First-principles data

Compound & Space group & Theory & Formation energy from the elements [eV/atom] \\
\hline
S$_{5}$TeW$_{3}$ & Cm & PET-MAD-S 1.6+D3(BJ) (machine-learned potential) & -0.85 \\
Ge$_{7}$Si$_{4}$Sn$_{3}$ & R3m & DFT-PBE & 0.09 \\